Relaxed structures from a DFT study of a regular O atom near the interface of SiO2 on 4H-SiC(1-100)

They can include metastable forms and reference structures, such as a clean host or a free molecule. Learned potentials proposed many of the starting structures, and made any amorphous part.

A reaction's end (C80H5O69Si112, charge +1), relaxed in HSE06:
266
Lattice="12.3112 0 0 0 10.0772 0 -0.1149 0.7693 25.09" pbc="T T T"
Si 7.638 5.174 0.196
Si 4.532 5.278 0.186
C 7.773 7.082 0.214
C 4.61 7.193 0.168
H 3.046 10.031 0.191
Si 1.489 5.287 0.33
C 1.494 7.18 0.257
Si 10.752 5.148 0.375
C 10.748 7.038 0.407
Si 3.033 2.787 1.133
C 9.159 4.545 1.146
C 6.086 4.582 1.053
Si 6.167 7.771 1.071
Si 6.099 2.699 1.153
Si 12.295 2.656 1.191
C 12.304 4.535 1.185
C 3.042 4.678 1.197
Si 9.216 7.746 1.233
Si 12.292 7.745 1.216
Si 3.064 7.76 1.15
C 3.047 9.63 1.213
C 12.237 9.632 1.215
C 6.169 9.657 1.175
C 9.202 9.65 1.198
Si 9.198 2.706 1.26
Si 4.594 0.205 2.044
C 1.532 2.086 2.037
C 4.555 2.104 2.013
Si 1.515 0.196 2.071
Si 7.658 0.193 2.115
Si 10.729 0.194 2.127
C 7.641 2.087 2.071
C 10.75 2.083 2.095
Si 6.117 5.22 2.885
Si 9.185 5.212 2.939
C 3.059 7.138 2.931
C 6.155 7.119 2.862
Si 12.289 5.199 2.968
Si 3.052 5.251 2.963
C 9.211 7.108 2.97
C 12.293 7.1 2.963
Si 1.518 2.708 3.83
Si 4.575 2.712 3.809
Si 7.656 2.708 3.842
C 1.517 4.596 3.849
C 4.592 4.602 3.81
C 7.648 4.595 3.809
C 10.733 4.593 3.828
Si 1.522 7.745 3.844
Si 7.665 7.735 3.83
Si 4.609 7.752 3.797
C 1.504 9.634 3.834
C 4.599 9.641 3.815
Si 10.747 2.707 3.86
Si 10.753 7.73 3.858
C 7.673 9.624 3.857
C 10.741 9.62 3.865
Si 3.054 0.185 4.713
Si 6.126 0.189 4.722
Si 9.207 0.184 4.749
Si 12.285 0.186 4.739
C 3.048 2.081 4.703
C 6.117 2.081 4.693
C 9.203 2.08 4.723
C 12.288 2.082 4.718
Si 1.509 5.226 5.629
Si 4.592 5.228 5.592
Si 7.661 5.227 5.598
Si 10.74 5.227 5.611
C 1.515 7.12 5.617
C 4.602 7.124 5.578
C 7.67 7.118 5.598
C 10.75 7.116 5.62
Si 3.045 2.706 6.479
Si 6.127 2.705 6.466
Si 9.21 2.707 6.502
Si 12.279 2.708 6.495
C 3.056 4.596 6.497
C 6.122 4.592 6.468
C 9.206 4.596 6.486
C 12.271 4.597 6.503
Si -0.028 7.742 6.515
Si 3.063 7.742 6.493
Si 6.135 7.746 6.483
Si 9.209 7.744 6.502
C -0.029 9.631 6.504
C 3.049 9.631 6.484
C 6.134 9.633 6.485
C 9.215 9.632 6.509
C 4.59 2.078 7.326
C 1.499 2.08 7.359
C 7.665 2.08 7.354
C 10.752 2.089 7.398
Si 1.509 10.263 7.383
Si 4.591 10.261 7.361
Si 7.673 10.265 7.378
Si 10.753 10.268 7.404
Si 6.123 5.225 8.239
C 6.146 7.117 8.246
Si 3.055 5.223 8.287
Si 9.21 5.23 8.269
Si 12.262 5.227 8.289
C -0.036 7.119 8.292
C 3.064 7.118 8.272
C 9.212 7.122 8.271
Si 1.488 2.698 9.13
Si 4.594 2.705 9.081
Si 7.665 2.709 9.124
C 1.49 4.588 9.149
C 7.657 4.596 9.095
Si 4.624 7.732 9.146
C 4.598 9.616 9.121
C 7.683 9.634 9.144
Si 10.753 2.715 9.19
C 4.609 4.594 9.166
C 10.728 4.606 9.212
Si 1.515 7.743 9.157
Si 7.676 7.749 9.155
Si 10.732 7.749 9.189
C 1.502 9.63 9.156
C 10.758 9.639 9.177
C 3.054 2.046 9.907
C 6.111 2.07 9.953
C 9.197 2.081 10.018
Si 3.062 10.227 10.009
Si 6.13 10.265 9.992
Si 9.218 10.276 10.047
C -0.013 2.098 10.106
Si -0.021 10.272 10.087
Si 7.649 5.235 10.843
Si 1.482 5.235 10.917
C 1.519 7.126 10.93
C 4.668 7.114 10.928
C 7.682 7.135 10.934
Si 4.649 5.22 10.979
Si 10.716 5.258 11.021
C 10.711 7.152 10.992
Si 3.037 2.699 11.605
Si 6.069 2.677 11.706
C 3.034 4.587 11.736
Si 9.21 2.687 11.791
C 6.208 4.549 11.847
C 9.119 4.566 11.781
Si 3.112 7.696 11.771
Si -0.029 7.764 11.806
Si 6.177 7.807 11.829
C 3.076 9.568 11.788
C 6.14 9.68 11.755
C 9.222 9.698 11.833
Si -0.011 2.752 11.924
C -0.046 4.649 11.924
Si 9.174 7.822 11.871
C -0.017 9.627 11.88
C 1.617 2.051 12.649
C 4.516 2.093 12.58
C 7.604 2.124 12.629
Si 4.593 10.281 12.643
C 10.737 2.088 12.71
Si 1.572 10.223 12.684
Si 7.649 10.336 12.664
Si 10.763 10.293 12.787
O 8.693 4.945 13.132
O 3.282 6.922 13.222
O 12.239 7.104 13.304
Si 2.987 5.333 13.441
Si 7.153 4.447 13.509
O 6.386 7.509 13.456
O 8.97 7.57 13.501
Si 0.083 5.511 13.608
H 10.668 2.478 13.734
O 2.125 2.524 13.929
O 7.313 2.837 13.866
H 4.632 9.83 14.049
Si 3.764 2.779 14.113
O 1.562 5.247 14.182
O 1.732 9.712 14.213
O 7.61 9.731 14.179
O 3.998 4.403 14.314
Si 7.657 8.106 14.325
O 10.82 9.826 14.359
O 6.624 5.122 14.841
O 11.39 5.104 14.804
O 4.204 2.086 15.478
O 2.8 7.744 15.746
Si 1.768 9.001 15.657
O 7.661 7.836 15.921
Si 11.193 9.417 15.883
O 0.242 8.529 15.958
O 11.037 3.111 16.444
Si 11.355 4.696 16.365
Si 6.113 5.161 16.368
O 5.086 6.412 16.471
O 9.965 8.697 16.619
O 2.292 10.101 16.739
O 11.531 0.629 16.778
Si 3.993 7.528 16.832
Si 4.213 2.838 16.909
O 5.498 3.788 16.958
O 2.968 3.852 17.095
O 0.469 4.936 17.134
O 10.155 5.459 17.11
O 4.631 9.024 17.098
O 7.448 5.261 17.224
Si 8.511 8.357 17.232
Si 11.71 2.043 17.448
O 0.938 2.436 17.731
Si 3.597 10.155 17.706
Si 1.549 3.934 17.831
O 4.195 1.57 17.921
Si 8.806 5.535 17.993
O 7.784 9.639 17.977
O 3.257 7.112 18.222
O 8.671 7.141 18.329
O 11.024 2.129 18.907
O 8.881 4.367 19.14
O 3.185 9.611 19.181
O 1.829 4.348 19.37
Si 3.323 8.036 19.547
Si 7.992 10.206 19.508
O 9.549 9.746 19.692
O 7.893 1.788 19.797
O 4.787 7.791 20.174
Si 8.565 3.261 20.304
O 11.674 8.152 20.377
Si 11.291 2.189 20.493
O 2.067 7.645 20.463
O 6.995 9.326 20.492
Si 10.7 9.395 20.737
Si 1.225 4.347 20.86
O 11.546 0.67 21.03
O 0.207 3.097 20.992
O 9.915 2.797 21.083
O 0.404 5.74 21.06
Si 0.616 7.342 21.074
Si 6.083 8.08 21.076
O 6.908 6.688 21.247
O 7.82 4.21 21.436
O 2.435 4.149 21.953
Si 7.812 5.681 22.143
O 9.819 9.136 22.107
O 9.239 6.528 22.279
O 5.492 8.358 22.55
O 0.614 7.889 22.585
Si 9.388 7.917 23.099
O 2.929 8.969 23.137
H 10.375 10.222 23.132
Si 2.744 4.512 23.499
Si 4.468 8.93 23.632
O 7.388 5.496 23.71
Si 1.41 8.762 23.66
O 0.733 10.279 23.675
O 10.47 0.854 23.847
O 4.094 5.418 23.768
O 4.944 10.5 23.758
O 7.624 0.915 23.879
O 1.462 5.426 23.92
O 8.022 8.267 23.933
H 10.67 5.537 24.041
O 10.649 8.147 24.1
Si 12.062 1.035 24.626
Si 6.136 1.126 24.58
O 2.847 3.266 24.576
Si 8.992 1.222 24.676
O 12.172 2.643 24.783
O 5.959 2.734 24.76
O 9.145 2.817 24.84
